* α-cristobalite SiO2(101) with 4.9 single silanols per nm², surface O atom (bonded to Si, and to Co of the adsorbate; 0.3 Å below the adsorbate-free surface's top heavy atom) beside the adsorbed product of the step O-Co(C5H5)* + H2O2 → O-Co(OOH)* + CpH (earlier: CoCp2 binds at O-H and loses Cp as CpH), coverage 0.61 per nm²: PBEsol ΔSCF on r²SCAN+rVV10 geometries (remark: its lab check passed, but had no case like this; the product may have lower forms) binding energy Eb of the oxygen 1s level with respect to the vacuum level of the surface without adsorbates (calibrated to one measured line) 536.23 eV, binding energy offset of the oxygen 1s photoemission peak from the substrate's own peak -1.71 eV